[r2SCAN meta-GGA] RbZr2N3 (P-3m1, trigonal): G-modulus = 79 GPa, elastic modulus = 199 GPa